Simulation summary

formula; case; method; remark; result
the gas-phase protolysis Ir(EtCp)(chd) + HI → Ir(chd)I + EtCpH; EtCpH: 1-ethylcyclopentadiene, chd: 1,3-cyclohexadiene; ωB97X-D3(BJ); -; "Ir-I distance (new bond in the first product) 2.52 Å; Ir-I Mayer bond order (new bond in the first product) 1.01; Hirshfeld charge on the Ir in the first product 0.10 e; H-C distance (new bond in the second product) 1.11 Å; H-C Mayer bond order (new bond in the second product) 0.92"
gaseous IrI2; name: iridium diiodide; ωB97X-D3(BJ); -; "Ir-I distance (center to ligand) 2.475 Å; I-Ir-I angle 180 degrees"
gaseous IrI4⁻; triplet, anion of: iridium tetraiodide; ωB97X-D3(BJ); a ground state's spin is unsure; "Ir-I distance (center to ligand) 2.564 Å; smallest I-Ir-I angle 93 degrees; largest I-Ir-I angle 152 degrees"